Calculated properties

* Hf2CN (space group C2/m), (100) surface, 9.7 Å film: GGA-PBE electronic DOS in a window of about ±0.2 eV centered on the Fermi energy 0.386 states/eV per atom
* Ti3CN2 (space group P21/m), (100) surface, 15.7 Å film: DFT-LDA electronic DOS in a window of about ±0.2 eV centered on the Fermi energy 0.416 states/eV per atom
* tetragonal caesium superoxide, (001) face, 10.7 Å film: r²SCAN electronic DOS in a window of about ±0.2 eV centered on the Fermi energy 2.260 states/eV per atom
* CrB-type YGe (space group Cmcm), (110) face, 12.0 Å film: GGA-PBEsol electronic DOS in a window of about ±0.2 eV centered on the Fermi energy 0.656 states/eV per atom
* Co-Fe compound CoFe (space group Cmmm), (010) face, 6.0 Å film: DFT-LDA electronic DOS in a window of about ±0.2 eV centered on the Fermi energy 0.907 states/eV per atom, spin polarization around the Fermi energy -56.40 %, maximum local spin moment 2.891 μB
* Ca-Bi compound CaBi2, thin (001)-oriented layer, about 9 Å thick, with Sr for the outermost Ca: vdW-DF-cx (remark: doubtful) electronic DOS in a window of about ±0.2 eV centered on the Fermi energy 0.447 states/eV per atom
* Ta-W compound TaW, thin (100)-oriented layer, about 11 Å thick, with Mo for the outermost Ta: GGA-PBE electronic DOS in a window of about ±0.2 eV centered on the Fermi energy 1.235 states/eV per atom
* Mo-Mn compound MoMn (space group Cmmm), (010) face, 8.5 Å film: GGA-PBE electronic DOS in a window of about ±0.2 eV centered on the Fermi energy 1.078 states/eV per atom, spin polarization around the Fermi energy 22.59 %, maximum local spin moment 2.350 μB
* WGeSi, thin (001)-oriented layer, about 12 Å thick ({101} on the underlying tetragonal axes), with Ta for the outermost Ge: GGA-PBEsol electronic DOS in a window of about ±0.2 eV centered on the Fermi energy 0.460 states/eV per atom
* GaIn2Te2Se (space group P3m1): r²SCAN electronic DOS in a window of about ±0.2 eV centered on the Fermi energy 0.355 states/eV per atom
* platinum palladium silicide PtPdSi2 (space group Pmc21), (010) face, 12.2 Å film: revPBE electronic DOS in a window of about ±0.2 eV centered on the Fermi energy 0.443 states/eV per atom
* TiAl4 (space group C2/m), (110) surface, 9.0 Å film: WC electronic DOS in a window of about ±0.2 eV centered on the Fermi energy 0.672 states/eV per atom
* Ru-Ni-Al compound RuNiAl4 (space group R-3m): GGA-PBEsol electronic DOS in a window of about ±0.2 eV centered on the Fermi energy 0.545 states/eV per atom
* PtNi2 (space group Immm), (100) surface, 6.7 Å film: vdW-DF-C09 electronic DOS in a window of about ±0.2 eV centered on the Fermi energy 1.668 states/eV per atom, spin polarization around the Fermi energy -68.16 %, maximum local spin moment 0.846 μB
* YP (yttrium(III) phosphide) (space group Fm-3m), (001) face, 14.0 Å film: r²SCAN electronic DOS in a window of about ±0.2 eV centered on the Fermi energy 0.047 states/eV per atom
* 1T-titanium(IV) telluride (space group P-3m1): PBE+D2 electronic DOS in a window of about ±0.2 eV centered on the Fermi energy 0.465 states/eV per atom, ⟨v_F⟩ 4.653 10⁵ m/s
* Ni-Cu compound NiCu5 (space group P4/mmm), (110) face, 5.3 Å film: rSCAN (remark: doubtful) electronic DOS in a window of about ±0.2 eV centered on the Fermi energy 0.454 states/eV per atom
* TiSb2 (titanium diantimonide) (space group I4/mcm), (101) face, 6.5 Å film: r²SCAN electronic DOS in a window of about ±0.2 eV centered on the Fermi energy 0.567 states/eV per atom
* scandium platinum silicide Sc2Pt3Si2 (space group Pbam), (010) face, 8.7 Å film: GGA-PBE electronic DOS in a window of about ±0.2 eV centered on the Fermi energy 0.481 states/eV per atom
* 1T-nickel ditelluride (space group P-3m1), (10-10) face, 16.6 Å film: DFT-LDA (remark: doubtful) electronic DOS in a window of about ±0.2 eV centered on the Fermi energy 0.610 states/eV per atom
* rock-salt yttrium monobismuthide, (001) face, 9.4 Å film: WC electronic DOS in a window of about ±0.2 eV centered on the Fermi energy 0.146 states/eV per atom
* Y-In compound YIn3, thin (111)-oriented layer, about 11 Å thick: GGA-PBEsol (remark: doubtful) electronic DOS in a window of about ±0.2 eV centered on the Fermi energy 0.527 states/eV per atom
* HfTiVN3 (space group P3m1): GGA-PBE (remark: doubtful) electronic DOS in a window of about ±0.2 eV centered on the Fermi energy 0.514 states/eV per atom, G_H 162.3 GPa, Hill Young's modulus E_H 404.9 GPa, stiffness matrix element C11 460.9 GPa, stiffness matrix element C12 139.0 GPa, stiffness matrix element C13 189.9 GPa
* Na2CdSi (space group F-43m): GGA-PBE (remark: doubtful) electronic DOS in a window of about ±0.2 eV centered on the Fermi energy 0.058 states/eV per atom